At the LAK on r2SCAN geometries level, an O atom (bonded to 3 In and 1 Ga; 2.52 Å from the defect) at an O vacancy holding one H (charge -1; as H on metal; the missing O was bonded to 2 In, 1 Ga and 1 Zn; nearest metals In at 1.3 Å, In at 2.1 Å, Ga at 2.3 Å, Zn at 2.7 Å and Ga at 3.4 Å) in amorphous phase of InGaZnO4 (3 K/ps quench) (remark: such values missed their lab check; a learned potential made the glass; metals trap two of the electrons, and in HSE06 such forms are almost never as stable as charge +1) shows a quadrupole coupling C_Q of ¹⁷O of -3.00 MHz.